DFT results

At the ωB97X-D3(BJ) level, the product complex of the gas-phase ligand exchange BBr3 + AlH3 → BHBr2 + AlH2Br (singlet) shows a Br-Al Mayer bond order (additional bond between the two reactants) of 0.79 and a total Hirshfeld charge on the first reactant's atoms of -0.20 e.